DFT results

| crystal | system | method | remark | result |
|---|---|---|---|---|
| the aqueous cleavage of the Si-Si bond of Si(OH)-Si at a corner of a ten-atom cage cut from silicon and capped with H, as on a (111) face (a cluster model of silicon) by water | 3 further explicit waters, in pure water, an alternative to the lowest path found, direct path with no adduct | ωB97M-V/SMD//B3LYP-D4 | this method missed its lab check | Gibbs free energy of activation ΔG‡ at 25 °C for the greatest climb from the reactants or any previously reached minimum 102.5 kJ/mol |
| Si–Si bond oxidation by H2O2 in water at a Si(OH)2-Si edge site of the H-capped Si10 cage cluster modeling Si(100) | 3 extra explicit H2O, [etchant] = 1 M, multistep oxidation, not the lowest path found | r²SCAN-D4/SMD//B3LYP-D4 | this method missed its lab check | Gibbs free energy of activation ΔG‡ at 25 °C for the greatest climb from the reactants or any previously reached minimum 57.1 kJ/mol |
| aqueous cleavage of the Si-O bond of Si(SiH3)3-OH (a cluster model of silicon) by HF with H3O⁺ | 1 M pre-complexed etchant, +3 explicit H2O, direct reaction, no adduct formed | ωB97M-V/SMD//B3LYP-D4 | this method missed its lab check | Gibbs free energy of activation ΔG‡ at 25 °C for the greatest climb from the reactants or any previously reached minimum 45.5 kJ/mol; log10 of the pseudo-first-order Eyring rate constant per bond in s⁻¹ at 25 °C and 1 mol/L preassociated etchant 4.8 |
| combined attack of HF and H3O⁺ on a SiF3-OSiH3 cluster representing SiO2 with Si–O bond rupture in aqueous medium | associative mechanism, not the lowest pathway located, 3 additional explicit waters, preformed etchant complex at 1 mol/L | ωB97M-V/C-PCM//B3LYP-D4 | this method missed its lab check | Gibbs free energy of activation ΔG‡ at 25 °C for the greatest climb from the reactants or any previously reached minimum 52.9 kJ/mol |
| water attack on Si(GeH3)2(OH)–H (molecular model of SiGe) with Si–H bond scission in the aqueous phase | 3 additional explicit water molecules, pure water, associative mechanism | LC-ωPBE-D3(BJ)/SMD//B3LYP-D4 | this method missed its lab check | Gibbs free energy of activation ΔG‡ at 25 °C for the greatest climb from the reactants or any previously reached minimum 103.1 kJ/mol; common logarithm of the transition-state theory (TST) rate per bond per second in pure water at 25 °C -5.3 |
| HF-mediated Si–N bond breaking with H3O⁺ participation in the Si(NH2)3-NHSi(NH2)3 cluster model of SiN_x in aqueous media | associative mechanism, not the lowest pathway located, 3 additional explicit waters, preformed etchant complex at 1 mol/L | ωB97M-V/SMD//B3LYP-D4 | this method missed its lab check; ωB97M-V's Si-N barriers are far below those from measured etch rates | Gibbs free energy of activation ΔG‡ at 25 °C for the greatest climb from the reactants or any previously reached minimum 59.9 kJ/mol |
| the aqueous cleavage of the Ge-Ge bond of GeH2(OH)-GeH3 (a cluster model of germanium) by HF2⁻ | 3 further explicit waters, etchant at 1 mol/L, direct path with no adduct | ωB97M-V/C-PCM//B3LYP-D4 | this method missed its lab check; the vibrations don't confirm a saddle; ωB97M-V's barriers for Ge and SiGe are far above those from measured etch rates | Gibbs free energy of activation ΔG‡ at 25 °C for the greatest climb from the reactants or any previously reached minimum 123.4 kJ/mol; log10 of the pseudo-first-order Eyring rate constant per bond in s⁻¹ at 25 °C and 1 mol/L etchant -8.8 |
| the aqueous cleavage of the Si-O bond of SiH-O at a corner of the cage Si4O6, whose other corners bear H (a cluster model of hydrogen silsesquioxane) by acid hydrolysis with H3O⁺ | 3 further explicit waters, etchant at 1 mol/L, associative path | ωB97M-V/C-PCM//B3LYP-D4 | this method missed its lab check; probably too high, as the hydronium must stay beside the bond | Gibbs free energy of activation ΔG‡ at 25 °C for the greatest climb from the reactants or any previously reached minimum 72.6 kJ/mol; log10 of the pseudo-first-order Eyring rate constant per bond in s⁻¹ at 25 °C and 1 mol/L etchant 0.1 |